First-principles data

formula & symmetry & method & result \\
\hline
Ba$_{7}$S$_{3}$F$_{8}$ & R$\bar{3}$m & r2SCAN+rVV10 & density-of-states mass of the electrons 2.34 mₑ; density-of-states mass of the holes 8.28 mₑ; electrons' least distance to the next band, among the states near their edge 0.14 eV; electron mass in the lightest direction 0.95 mₑ; electron mass in the heaviest direction 7.30 mₑ; distance from the electrons' edge to the other spin's 0.00 eV \\
GaAl3N4 & P63mc & r2SCAN & density-of-states mass of the electrons 0.28 mₑ; density-of-states mass of the holes 1.94 mₑ; mean hole mass in r2SCAN 1.27 mₑ; electrons' least distance to the next band, among the states near their edge 1.80 eV; electron mass in the lightest direction 0.28 mₑ; electron mass in the heaviest direction 0.29 mₑ \\
Ag$_{2}$BeSiSe$_{4}$ & I$\bar{4}$ & r2SCAN & density-of-states mass of the electrons 0.18 mₑ; density-of-states mass of the holes 3.11 mₑ; electrons' least distance to the next band, among the states near their edge 0.64 eV; electron mass in the lightest direction 0.18 mₑ; electron mass in the heaviest direction 0.18 mₑ; distance from the electrons' edge to the other spin's 0.00 eV \\
Ba$_{9}$H$_{2}$F$_{16}$ & I4/mmm & r2SCAN+rVV10 & density-of-states mass of the electrons 2.49 mₑ; density-of-states mass of the holes 3.43 mₑ; electrons' least distance to the next band, among the states near their edge 0.00 eV; electron mass in the lightest direction 0.89 mₑ; distance from the electrons' edge to the other spin's 0.00 eV; electrons' distance to the next band at their edge 0.00 eV \\
cristobalite-type BAsO$_{4}$ & - & r2SCAN+rVV10 & density-of-states mass of the electrons 0.63 mₑ; density-of-states mass of the holes 8.68 mₑ; electrons' least distance to the next band, among the states near their edge 2.93 eV; electron mass in the lightest direction 0.60 mₑ; electron mass in the heaviest direction 0.68 mₑ; distance from the electrons' edge to the other spin's 0.00 eV \\
MgBe3S4 & P3m1 & a calculation of effective masses (r2SCAN on HSE06's structure, without spin-orbit coupling) & density-of-states mass of the electrons 2.10 mₑ; density-of-states mass of the holes 3.74 mₑ; mean hole mass 1.63 mₑ; electrons' least distance to the next band, among the states near their edge 0.42 eV; electron mass in the lightest direction 0.40 mₑ; electron mass in the heaviest direction 1.58 mₑ \\
Ag2SnTe2S & Cmc21 & r2SCAN+rVV10 & density-of-states mass of the electrons 0.08 mₑ; density-of-states mass of the holes 1.63 mₑ; electrons' least distance to the next band, among the states near their edge 0.77 eV; electron mass in the lightest direction 0.06 mₑ; electron mass in the heaviest direction 0.15 mₑ; distance from the electrons' edge to the other spin's 0.00 eV \\
HgBeS2 & I-42d & r2SCAN & density-of-states mass of the electrons 0.25 mₑ; density-of-states mass of the holes 1.01 mₑ; electrons' least distance to the next band, among the states near their edge 0.78 eV; electron mass in the lightest direction 0.24 mₑ; electron mass in the heaviest direction 0.32 mₑ; distance from the electrons' edge to the other spin's 0.00 eV \\
BeGaSiN$_{3}$ & P2$_{1}$ & a calculation of effective masses (r2SCAN on HSE06's structure, without spin-orbit coupling) & density-of-states mass of the electrons 0.38 mₑ; density-of-states mass of the holes 3.04 mₑ; mean hole mass 1.33 mₑ; electrons' least distance to the next band, among the states near their edge 1.15 eV; electron mass in the lightest direction 0.38 mₑ; electron mass in the heaviest direction 0.40 mₑ \\
KLiMgTe$_{2}$ & I$\bar{4}$m2 & r2SCAN & density-of-states mass of the electrons 0.43 mₑ; density-of-states mass of the holes 2.25 mₑ; mean hole mass in r2SCAN 0.75 mₑ; electrons' least distance to the next band, among the states near their edge 0.42 eV; electron mass in the lightest direction 0.29 mₑ; electron mass in the heaviest direction 0.41 mₑ \\
ScSbO$_{4}$ & Pnc2 & r2SCAN+rVV10 & density-of-states mass of the electrons 0.55 mₑ; density-of-states mass of the holes 6.98 mₑ; electrons' least distance to the next band, among the states near their edge 2.08 eV; electron mass in the lightest direction 0.44 mₑ; electron mass in the heaviest direction 0.86 mₑ; distance from the electrons' edge to the other spin's 0.00 eV \\
GaCl$_{3}$ & C2/m & r2SCAN & density-of-states mass of the electrons 0.68 mₑ; density-of-states mass of the holes 8.91 mₑ; electrons' least distance to the next band, among the states near their edge 0.22 eV; electron mass in the lightest direction 0.63 mₑ; electron mass in the heaviest direction 0.76 mₑ; distance from the electrons' edge to the other spin's 0.00 eV \\